First-principles data

| Crystal | Space group | Functional | Remark | v_t (polycrystal) [km/s] | θ_D from elastic constants [K] |
|---|---|---|---|---|---|
| ZrFe6Si3Ge3 | P3m1 | MACE-MPA-0 (machine-learned potential) | not the ground state | 3.577 | 502.1 |
| NiCuAg | Cmcm | EAM (force field) | - | 1.730 | 242.9 |
| HgGeSe2 | Pmn21 | DFT (PBE) | doubtful: it relaxed to a cell whose proportions differ from the given one's by over 8% | 1.500 | 165.2 |
| Zn3Cd2HgS6 | Pm | MACE-MPA-0+D3(BJ) (machine-learned potential) | - | 2.059 | 245.0 |
| HfNb2C3 | Immm | PET-OMat-S (machine-learned potential) | - | 4.230 | 614.2 |
| Cd3HgSb4S8Cl4 | Pm | PET-OMat-S+D3(BJ) (machine-learned potential) | - | 1.470 | 173.4 |
| GeSn3Si2N8 | Pm | PET-OMAD-S (machine-learned potential) | - | 3.057 | 427.8 |
| AsP2N5 | Cm | SevenNet-0 (machine-learned potential) | - | 4.418 | 665.3 |
| GaAl2InO6 | Pm | MACE-MPA-0 (machine-learned potential) | - | 4.069 | 617.4 |
| Cs12O2Br5Cl3 | R32 | DFT (PBEsol) | - | 1.281 | 124.0 |
| Fe2NiPt5 | I4/mmm | EAM (force field) | - | 1.955 | 276.6 |
| Cd4ZnSe3S2 | Cm | PET-OMAD-S (machine-learned potential) | - | 1.836 | 209.1 |